crystal; case; functional; remark; result
MAX-phase Ti2AlN(10-10) deposited on cubic CaTe(100); -; r²SCAN+rVV10; -; "minimum atom–atom distance between film and substrate 2.81 angstrom; interface dipole Δ 1.03 eV"
film of rhombohedral LiTaO3(11-20) on cubic LaAlO3(110); -; r²SCAN+rVV10 with HSE06 band edges; -; "ΔEv (LiTaO3 relative to LaAlO3) -0.47 eV; ΔEc (LiTaO3 relative to LaAlO3) -0.09 eV"
substitutional In on the Si site at the NiSi(101)/Si(111) interface; 1.95×10¹⁴ cm⁻²; DFT-HSE06; "an idealized interface; the same calculation in r2SCAN failed its lab check"; "segregation energy from bulk Si -1.60 eV; interface segregation energy with respect to a bulk-like site in NiSi -1.01 eV; partitioning energy (bulk NiSi minus bulk Si) -0.59 eV; change in n-type Schottky barrier height (doped − undoped) 0.12 eV"
HfRh3/InAlAs2(001); -; r²SCAN with HSE06 band edges; this method failed its lab check; "n-type barrier height 0.75 eV; p-type barrier height 0.61 eV"